## TbGeBi in Cmcm
r2SCAN+rVV10 results
remark: 4f moments left out
magnetic moment: 0.0 Bohr magnetons per atom

## Ca₂Ni₃Si₅ in #72
DFT (r2SCAN) results
magnetic moment: 0.0 Bohr magnetons per atom

## tetradymite (Bi₁₄Te₁₃S₈) in #148
HSE06 with spin-orbit coupling results
computed band gap: 0.1 eV

## (001) Ti₄O₅ surface in #87
DFT (r2SCAN) results
fluorine adsorption energy calculated with the r²SCAN functional: -2.407 eV

## YHf₅N₆ in #12
DFT (r2SCAN) results
average volume per atom: 12 Å³ per atom

## AgInGeSe₄ in #82
hybrid DFT (HSE06) results
computed band gap: 1.9 eV
expt.: AgInGeSe4 (tetragonal): band gap 1.58 eV

## (010) LaSc₇In₈Se₁₆ surface in #12
DFT (r2SCAN) results
remark: perhaps lowered by a distortion
surface energy per unit area: 0.4 J m⁻²

## GaN
evGW0 results
computed band gap: 3.7 eV
expt.: band gap 3.4 eV (hexagonal)